Calculated properties

With DFT-PBEsol, we obtain for the band of the antisymmetric C-H stretch of CH3 bonded to Si (6 modes per cell) at the reacting site after the step O-H* + SiMe3(NMe2) → O-SiMe3* + HNMe2 on (OH + H)/Ge(100)-(2×1) with one pair on every dimer and all pairs oriented alike along the row (1.3 nm² cell) (remark: the product may have lower forms) an intensity-weighted mean harmonic frequency of 3032 cm⁻¹. With DFT-r2SCAN, we obtain for TiRhSi [Pnma] (r2SCAN structure, axes b < a < c) an average carrier speed at the Fermi level of 2.24 ×10⁵ m/s. With B2GP-PLYP-D3(BJ)//ωB97X-D3(BJ), we obtain for the gas-phase dissociative ionization e⁻ + InHEt → InEt + H⁺ + 2 e⁻ (remark: not checked against measurements) a thermodynamic threshold energy at 0 K of 14.88 eV. Calculations on the Mo(NH2)F6(a) + H(a) → Mo(NH2)F5(a) + HF(a) step on a β-Mo2N(001) slab with both Mo and N in the terminating layer with optB88-vdW//rev-vdW-DF2 (remark: the same calculation in rev-vdW-DF2 missed its lab check; only an estimate, as no saddle converged) yield an ETS − EIS, with the reactants adsorbed separately as the initial state of 1.74 eV. Calculations on rutile-phase TiO2 ((110) film strained 25% of the way to the lattice of MoO2, space group Imma, the ideal rutile cell's axes a ≤ b) with DFT-PBEsol (remark: the same calculation in r2SCAN+rVV10 missed its lab check; r2SCAN+rVV10 missed a lab check of how strain shifts anatase's soft mode; undoped rutile TiO2 comes out much too soft) yield a soft-mode frequency (E ∥ a) of 103 cm⁻¹, an ω_soft (E ∥ b) of 103 cm⁻¹, a soft TO mode frequency for E ∥ c of 91 cm⁻¹, a soft-mode fraction of the ionic dielectric constant along a of 0.16, a b-axis soft-mode contribution normalized to the b-axis ionic dielectric constant of 0.16 and a soft-mode dielectric strength normalised to the sum over all polar phonons (E ∥ c) of 0.25. Calculations on the reaction Ru(cymene)(chd)(g) + 5 HCHO(g) → Ru(s) + 8 C2H2(g) + 5 CO(g) + 8 H2(g) (chd: 1,3-cyclohexadiene, cymene: p-cymene) with ωB97M(2) with measured sublimation enthalpies (remark: the same calculation in ωB97M-V missed its lab check) yield a reaction enthalpy ΔH at T = 298 K of 18.68 eV. Calculations on a Co atom (bonded to 7 C) of intact adsorbed CoCp(CO)2 on amorphous Al2O3 with 7.2 F per nm² (coverage 0.90 per nm²) with PBEsol ΔSCF on r2SCAN+rVV10 geometries (remark: its lab check passed, but had no case like this; one small patch, and a learned potential made the glass; the surface is metastable, as it has a lower form; its calibration, in a metal, may not carry over; a bond of the surface opens; less sure for a transition metal in a compound) yield a Co 2p3/2 core ionization energy (relative to the vacuum level of the surface with no adsorbate, calibrated using one experimental peak) of 787.17 eV. Calculations on a Zn atom (neighbours O at 1.94, 1.97, 2.09 and 2.49 Å; nearest metal In at 2.92 Å; 2.02 Å from the defect) at an O vacancy (charge +1; the missing O was bonded to 1 In, 1 Ga and 1 Zn; nearest metals Ga at 1.7 Å, Zn at 2.0 Å, In at 2.5 Å, Ga at 3.1 Å and In at 3.5 Å) in amorphous In-Ga-Zn-O (In:Ga:Zn = 1:3:2) with DFT-r2SCAN (remark: a learned potential made the glass; this form is never the stable one in HSE06) yield a Ns↑ − Ns↓ in the atom's PAW sphere of 0.021 electrons, a p-electron spin moment of the atom within its PAW sphere of 0.034 electrons and a d-orbital spin population in the atom's PAW sphere of 0.013 electrons. With PBE0-D3(BJ)//ωB97X-D3(BJ), we obtain for neutral loss of NH2 on electron ionization of gaseous CoCl2(NH2) (products: CoCl2⁺ + NH2 + 2 e⁻) (remark: not checked against measurements) a thermodynamic threshold energy at 0 K of 11.88 eV. Calculations on antimony incorporated on the silicon sublattice in α-quartz silicon dioxide (in its lowest form at each charge) with DFT-HSE06 (remark: not checked against measurements) yield a V_rel (q = -1, EF = VBM) of 29.2 Å^3, a charge-state -1 relaxation volume, Fermi level pinned to the conduction band edge of 12.4 Å^3, a linear strain dependence of the formation energy under in-plane biaxial tension on (001), defect charge -1, Fermi level pinned at the valence band edge of -70 meV/%, a dE_f/dε for uniaxial stress ∥ [100] (ε > 0 in tension, q = -1, EF = E_VBM, min. over orientations) of -38 meV/% and a formation energy change per unit tensile strain under [100] uniaxial stress, highest value over orientations, q = -1, EF at the valence band maximum of -24 meV/%. Calculations on SrPb3 [Pm-3m] (r2SCAN structure) with r2SCAN with spin–orbit coupling + Boltzmann transport with a constant relaxation time (remark: the same calculation in r2SCAN missed its lab check on Hall coefficients for a constant mean free path; the lattice has imaginary phonons at 295 K in one or more functionals) yield a 295 K ordinary Hall coeff. (low field, − for electrons, + for holes) of -3.21 ×10⁻¹⁰ m³/C. Calculations on dissociative electron ionisation of an isolated SnH2(NH2)2 molecule into SnH(NH2)2⁺, atomic hydrogen and 2 outgoing electrons with ωB97M-V//ωB97X-D3(BJ) (remark: not checked against measurements) yield a thermodynamic threshold energy at 0 K of 9.66 eV. Calculations on the vapor-phase ligand metathesis of RuF5 with AlCl3 giving RuClF4 and AlCl2F with PW6B95-D3(BJ)//ωB97X-D3(BJ) (remark: not checked against measurements) yield a ΔH of reaction at 298 K of -90.2 kJ mol⁻¹. Calculations on the metal atom (of those within 4 Å) whose 1s level changes most at interstitial H (charge +1) in a-GaZnO (Ga:Zn = 5:1) with r2SCAN ΔSCF (remark: not checked against measurements; a learned potential made the glass; without the cell's charged background, about 0.2 eV higher per unit of positive charge; some sites include a lasting rearrangement of the glass) yield a mean Ga 2p core-level binding-energy shift over 4 Ga sites (relative to the Ga mean in the defect-free film) of 0.18 eV, a min. ΔBE(Ga 2p) (4 Ga sites, vs. mean Ga BE of the defect-free film) of -0.09 eV, a Ga 2p core-level binding energy shift relative to the Ga average in the defect-free film (maximum over 4 sites where the atom is Ga) of 0.46 eV, a mean Zn 2p core-level binding-energy shift over 4 Zn sites (relative to the Zn mean in the defect-free film) of 0.21 eV, a min. ΔBE(Zn 2p) (4 Zn sites, vs. mean Zn BE of the defect-free film) of -0.55 eV and a Zn 2p core-level binding energy shift relative to the Zn average in the defect-free film (maximum over 4 sites where the atom is Zn) of 0.97 eV. Calculations on a Pca2_1 ZrO2 (001) slab in vacuum (4 cation layers) (polar axis c, with 2 H2O taken up on each face and 1 × (H⁺ taken off on the positive face and H⁺ added on the negative face) per 27 Å² cell) with r2SCAN+rVV10 (remark: the same calculation in HSE06 missed its lab check; sensitive to the arrangement of H; the k-mesh can miss a band edge) yield an IP (bulk VBM, P⁺ surface) of 6.10 eV and an ionisation energy from the bulk band edge (polarisation's negative face) of 5.70 eV. Calculations on a fluorinated rutile SnO2(110) slab (initially 4.7 terminal F nm⁻² and 4.7 μ-F nm⁻²) with 1.6 O nm⁻² exchanged for 2 F each (1.29 nm² cell) with HSE06//r2SCAN+rVV10 (remark: a rebuilt layer, which a real surface needn't reach; sensitive to the slab's thickness) yield a valence band maximum of the slab's upper half relative to vacuum of -10.18 eV and an E_LUMO − E_vac for the upper half of the slab of -7.29 eV. With a collision-limit estimate on CCSD(T)//PBE0-D3(BJ), we obtain for the gas-phase reaction TaCl3(OiPr)2 → TaCl3(OiPr) + OiPr (remark: not checked against measurements) a log10 of the upper limit to the high-pressure-limit rate constant (s⁻¹) at 200 °C of -26.9, a log10 of the upper limit to the high-pressure-limit rate constant (s⁻¹) at 300 °C of -18.6 and a log10 of the upper limit to the high-pressure-limit rate constant (s⁻¹) at 400 °C of -12.8. With rev-vdW-DF2, we obtain for the elementary step *AlH(N(CH3)3) → *AlH + *N(CH3)3 on the Al termination of Al3Ti(110) an Al–N distance in the transition state, breaking bond of 3.10 Å, an imaginary frequency of the transition state (magnitude, rigid slab) of 33 cm⁻¹, a Bader charge on the adsorbate in the transition state (net) of -0.12 e and a ZPVE correction to the forward barrier height of -0.05 eV. With HSE06 on r2SCAN+rVV10 geometries, we obtain for vacancy-compensated Ga-doped Pca2₁ Hf0.5Zr0.5O2, Ga on 6.25% of cation sites and vacancies on 1.56% of O sites (clamped to the polar phase's (001) plane at +2% biaxial strain, in its own lowest orientation, one quasi-random Hf15Zr15Ga2O63 cell) (remark: not checked against measurements) an E_HOMO − E_HOMO(polar Pca2_1 film), anion-aligned of -0.02 eV and a lowest unoccupied level relative to that of the polar Pca21 film, aligned at the anions of 0.04 eV. Calculations on the reaction SiCl2N(CH3)2* → N(CH3)2* + SiCl2* on Si-terminated tetragonal MoSi2(112) with rev-vdW-DF2 (remark: this method missed its lab check) yield a forward activation barrier from the adsorbed reactant of 0.39 eV. With rev-vdW-DF2, we obtain for an ordered monolayer of the thiol C10H5F17S (R-SH → RS* + ½ H2, R = 1H,1H,2H,2H-perfluorodecyl) on unmodified TiN (100) surface (2.8 molecules per nm², 1 per cell) (remark: this kind of calculation missed its lab check; such tilts were far too large) a chain tilt θt away from the perpendicular to the surface of 47 deg. With r2SCAN+rVV10, we obtain for one triplet O2 molecule in silicon oxycarbide (amorphous, 9 at% C, 0 at% H, model formula Si42C10O64) (at one cell's lowest site, centred 3.04 Å from the nearest atom of the undisturbed glass, closest contact O to O 3.04 Å) (remark: not checked against measurements; the glass is a bond-switching model; the search can miss sites where the gas takes an electron or reacts) a binding energy of the dissolved species in the host (free gas as zero, negative if bound) of -0.30 eV and a zero-point vibrational energy (ZPVE) correction to the solution energy of 0.02 eV. Calculations on Ta2Se3 [P2_1/m] (r2SCAN structure, axes b < a < c) with r2SCAN with spin–orbit coupling + Boltzmann transport with a constant relaxation time (remark: the same calculation in r2SCAN missed its lab check on Hall coefficients for a constant mean free path; a component's sign depends on the scattering that is assumed; so anisotropic that a polycrystal's value can lie far from the mean) yield an ordinary ⟨RH⟩ (295 K, B → 0, orientation average) of 3.29 ×10⁻¹⁰ m³/C. With r2SCAN with half a core hole, we obtain for an O atom (neighbours In at 2.05 Å (which has 5 O), In at 2.08 Å (5 O), Zn at 2.14 Å (5 O)) in amorphous phase of InGaZnO4 (270 K/ps quench) (defect-free, quenched sample 4, 1 eV broadening, energy scale calibrated to ZnO's measured peak) (remark: not checked against measurements; a learned potential made the glass) an O K-edge absorption cross section at the 1st of 3 peaks of 1.06 Mb, an O K-edge XANES peak height (absolute cross section, 2nd of 3 peaks) of 0.75 Mb and an O K-edge absorption cross section at the 3rd of 3 peaks of 0.75 Mb. Calculations on the elementary step Ta(CH3)(NH3)Cl2(ad) → Ta(NH3)Cl2(ad) + CH3(ad) on ε-TaN(10-11) terminated by N atoms with r2SCAN+rVV10//rev-vdW-DF2 (remark: the same calculation in rev-vdW-DF2 missed its lab check) yield a forward activation barrier from the adsorbed reactant of 0.45 eV. Calculations on brittle cleavage on a (111) plane containing an interstitial helium layer in Cu (copper) [Fm-3m] (4.52 He per nm² or 1 per 4 primitive cells of the plane, neutral cell, cut between atomic planes 2.06 Å apart, with He on the relaxed surface after cleaving) with DFT-r2SCAN yield a Bader charge on He of 0.00 e and a d_min(He-Cu) of 3.768 Å. Calculations on a 4-layer stack of WSe2 in AbA CaC AcA CaC stacking (sites lettered from the bottom, anions in capitals) with DFT (LDA) (remark: not checked against measurements) yield an interlayer distance between the facing atomic planes of layers 1 and 2 from the bottom of 3.085 Å, an interlayer distance between the facing atomic planes of layers 2 and 3 from the bottom of 3.074 Å and an interlayer distance between the facing atomic planes of layers 3 and 4 from the bottom of 3.067 Å. With DFT-PBEsol, we obtain for Co-doped monoclinic HfO2 (P21/c) with Co on 9.38% of cation sites and charge-compensating vacancies on 4.69% of O sites (stress-free, one quasi-random Hf29Co3O61 cell) (remark: not checked against measurements) a mean high-frequency relative permittivity of 5.02. Calculations on zinc- and niobium-codoped wurtzite GaN, with 33.3% and 16.7% of cation sites occupied, respectively (stress-free, one quasi-random Ga24Zn16Nb8N48 cell) with r2SCAN+rVV10 yield an effective number of nearest neighbors of Ga of 3.9, an average first-shell bond length of Ga of 1.947 Å, an effective number of nearest neighbors of Nb of 3.9, an average first-shell bond length of Nb of 1.952 Å, an effective number of nearest neighbors of Zn of 3.8 and an average first-shell bond length of Zn of 2.018 Å. Calculations on vacancy-mediated sodium diffusion in ZrN (zirconium mononitride) [Fm-3m] (on Zr's site, paired with a vacancy of Zr) with DFT-r2SCAN (remark: this method missed its lab check) yield an activation energy for diffusion with a frozen-in vacancy concentration of 3.86 eV. With DFT-r2SCAN, we obtain for an In atom (neighbours O at 2.07, 2.08, 2.09, 2.20 and 2.23 Å; nearest metal Ga at 2.95 Å; 3.64 Å from the defect) at interstitial H (charge +1; as a hydroxyl; nearest metals In at 2.4 Å, In at 2.6 Å, Ga at 2.7 Å, In at 3.1 Å and In at 3.3 Å) in amorphous In-Ga-Zn oxide (In:Ga:Zn = 2:2:1) (remark: not checked against measurements; a learned potential made the glass; includes a lasting rearrangement of the glass; without the cell's charged background, about 0.2 eV higher per unit of positive charge; with the core hole its sign may differ) an In 1s binding energy shift in the initial-state approximation, relative to the In mean in the pristine film of 0.15 eV and an initial-state indium 1s core-electron binding energy minus that of the same atom without the defect of 0.19 eV. With HSE06 ΔSCF on r2SCAN+rVV10 geometries, we obtain for a surface Hf atom (bonded to 6 O, and to Cl of the adsorbate; 1.6 Å below the adsorbate-free surface's top heavy atom; one of 2 alike) beside the adsorbed product of the step O-H* + TiCl4 → O-TiCl3* + HCl on hydroxylated monoclinic HfO2(-111) surface (2.3 terminal OH/nm², 2.3 bridging OH/nm²) (coverage 0.76 per nm²) (remark: its lab check passed, but had no case like this; the product may have lower forms; less sure for a transition metal in a compound) a Hf 4f7/2 binding energy shift relative to the substrate peak of 0.25 eV.